Simulation summary

formula; symmetry; theory; calculated band gap [eV]
MnCaAsH; P4/nmm, no. 129; HSE06; 1.15
AuCu3-type Tl3Yb; -; r²SCAN; 0.00